Computed values

| formula | space group | system | theory | remark | result | lab value |
|---|---|---|---|---|---|---|
| hexagonal Ba3Cu2Ga | P63/mcm, #193 | - | r2SCAN | the magnetic order is undecided | highest magnetic moment on any atom 0.02 Bohr magnetons; saturation magnetic polarisation Js 0.02 T; spin polarization ratio at the Fermi energy (absolute value) 5 % | - |
| C36N2S5 | C2 | - | r2SCAN+rVV10 | - | theoretical density 2.22 g/cc; energy relative to competing phases 71 meV/atom; cohesive energy 6.97 eV atom⁻¹ | - |
| Y2AgCuO4 | C2/m | - | r2SCAN | - | theoretical density 5.41 g/cc; energy relative to competing phases 75 meV/atom; cohesive energy 5.83 eV atom⁻¹ | - |
| tetragonal CdZnTe2 | P-4m2, #115 | - | r2SCAN+rVV10 | - | magnetic moment per atom 0.0 μB/atom | - |
| tetragonal Mn4CoGa | P42/mmc, #131 | (110) surface plane | r2SCAN | - | surface energy 1.7 J/m² | - |
| cubic Ca2CuSb | Fm-3m, #225 | - | r2SCAN+rVV10 | - | magnetic moment per atom 0.0 μB/atom | - |
| CuV4O10 | C2 | - | r2SCAN | - | theoretical density 3.84 g/cc; cohesive energy 5.73 eV atom⁻¹; total DOS at the Fermi energy 0.20 per eV per atom | - |
| tetragonal VNiSb | I4/mmm, #139 | - | r2SCAN | - | highest magnetic moment on any atom 1.42 Bohr magnetons; saturation magnetic polarisation Js 0.00 T; spin polarization ratio at the Fermi energy (absolute value) 0.00 %; lowest energy among non-FM spin configurations, referenced to FM -99 meV per magnetic atom | - |
| orthorhombic NiGe3 | Pnma, #62 | - | r2SCAN | - | theoretical density 6.75 g/cc; energy relative to competing phases 255 meV/atom; cohesive energy 3.95 eV atom⁻¹; total DOS at the Fermi energy 0.38 per eV per atom | - |
| KBaZnFeO4 | P-1 | - | r2SCAN | - | formation enthalpy -2.0 eV atom⁻¹ | - |
| monoclinic BaTeO2(SO4) | P21/c, #14 | - | r2SCAN | - | theoretical density 4.54 g/cc; energy relative to competing phases 30 meV/atom; cohesive energy 4.66 eV atom⁻¹ | - |
| trigonal MnTaTe2 | P3m1, #156 | double counting: fixed, bands: r2scan, kelvin: 600 | r2SCAN+DMFT at 600 K with a fixed double counting, paramagnetic | - | theoretical paramagnetic-phase band gap from dynamical mean-field theory 0.0 eV; long-time μ_loc (DMFT) 1.92 Bohr magnetons; DMFT local moment μ_loc (instantaneous) 2.55 Bohr magnetons | - |
| trigonal Mg3TaO5 | P3, #143 | - | r2SCAN | - | theoretical direct gap Eg^dir 2.10 eV | - |
| rhombohedral Ca3FeRhO6 | R-3c, #167 | (11-20) surface plane | r2SCAN+U | - | valence band maximum below the vacuum level 3.2 eV | - |
| Sr2FeRuO6 | C2/m | (10-1) surface | r2SCAN | may be polar | surface energy 1.4 J/m² | - |
| orthorhombic CaMg5Bi3 | Amm2, #38 | - | r2SCAN | - | formation enthalpy -0.3 eV atom⁻¹ | - |
| monoclinic CsRbSc6In6(NO2)2F40 | Pm, #6 | - | derived from DFT (r2SCAN) | - | Eg (r2SCAN starting point of G0W0) 3.31 eV | - |
| orthorhombic YMnB2 | Pnma, #62 | without spin polarization | r2SCAN | - | volume 12 Å³/atom | - |
| tetragonal Ca8As5S | I-4, #82 | - | r2SCAN+rVV10 | - | formation enthalpy -1.5 eV atom⁻¹ | - |
| hexagonal SrIn2 | P63/mmc, #194 | - | r2SCAN | - | theoretical density 5.89 g/cc; energy relative to competing phases -101 meV/atom; cohesive energy 2.82 eV atom⁻¹; total DOS at the Fermi energy 0.11 per eV per atom | - |
| monoclinic Na5HfP3 | P21/c, #14 | - | HSE06 | - | theoretical direct gap Eg^dir 1.81 eV; theoretical density 3.13 g/cc; energy relative to competing phases -7 meV/atom | - |
| FeS | P-62m | - | r2SCAN+rVV10 | - | magnetic moment per atom 0.0 μB/atom | - |
| monoclinic NbV2O6 | Cc, #9 | - | r2SCAN+U | - | formation enthalpy -2.7 eV atom⁻¹ | - |
| hexagonal Mn3Rh4O11H | P-6m2, #187 | - | r2SCAN | the magnetic order is undecided | magnetic moment per atom 0.0 μB/atom | - |
| MnP-type FeAs | Pnma | - | r2SCAN+rVV10 | - | theoretical density 7.88 g/cc; cohesive energy 4.13 eV atom⁻¹; total DOS at the Fermi energy 0.076 per eV per atom | density = 7.85 g/cm³ (orthorhombic) |
| Cr2CoGa | P42/mmc | - | r2SCAN | - | highest magnetic moment on any atom 2.73 Bohr magnetons; saturation magnetic polarisation Js 0.29 T; spin polarization ratio at the Fermi energy (absolute value) 7 %; lowest energy among non-FM spin configurations, referenced to FM -219 meV per magnetic atom | Cr2CoGa (phase not stated): saturation magnetisation = 0.0528 T (possibly incomplete atomic order) |
| orthorhombic Y5B2 | Cmmm, #65 | - | r2SCAN | the magnetic order is undecided | magnetic moment per atom 0.4 μB/atom | - |
| MgTi3O4 | R3 | - | r2SCAN+U | the magnetic order is undecided | highest magnetic moment on any atom 0.67 Bohr magnetons; saturation magnetic polarisation Js 0.01 T; spin polarization ratio at the Fermi energy (absolute value) 23 % | - |
| BaCu2S2 | I4/mmm | (103) surface | r2SCAN | - | surface energy 0.5 J/m² | - |
| Bi2MnSnS6 | Pc | - | r2SCAN+rVV10 | - | magnetic moment per atom 0.0 μB/atom | - |
| tetragonal HfCuAg2 | P4/nmm, #129 | - | r2SCAN | - | formation enthalpy 0.0 eV atom⁻¹ | - |
| La2S3 | P-4m2 | - | r2SCAN+rVV10 | - | magnetic moment per atom 0.0 μB/atom | - |